Simulation summary

Within r²SCAN, MgHgPb2S2Se2 [P2/m] is found to have an enthalpy of formation of -0.69 eV atom⁻¹.

HfPt2Cu [Pmmn] was studied in PBEsol, where its atomic volume equals 15.2 Å³/atom.

Within HSE06, the Ga(La)^{×} defect in LaRh2CoGa4 [R-3m] (vs. pure elements, 32 atoms/cell) (remark: doubtful: it includes the strain energy of another functional's geometry) is found to have a defect formation enthalpy ΔH_f of 3.50 eV.

The Sb(Te) defect (4-fold site) in CsAlTe2 [C2] (substituted fraction x = 1/16) was studied in r²SCAN (remark: doubtful: it includes the strain energy of another functional's geometry), where its substitution energy equals 1.80 eV.

Within rVV10, NbTeS [Cm] is found to have a density of states within about 0.4 eV of the Fermi energy of 0.854 states/eV per atom.

BiF2Cl (001) [Cmcm] (d_slab = 3.6 Å) was studied in r²SCAN, where its surface energy equals 0.35 J m⁻².

Within r²SCAN+D3(BJ), the F(i)^{×} defect in CdHgZnS3 [P3m1] (supercell size: 24 atoms) is found to have a calculated largest energy gap near the Fermi level of 1.074 eV and a calculated E_LUMO − E_HOMO of 0.000 eV.

Within r²SCAN, Sc3Ni4P4 [C2/m] is found to have a unit-cell parameter a of 7.349 angstrom, a unit cell dimension b of 12.35 angstrom and a lattice constant c of 3.761 angstrom.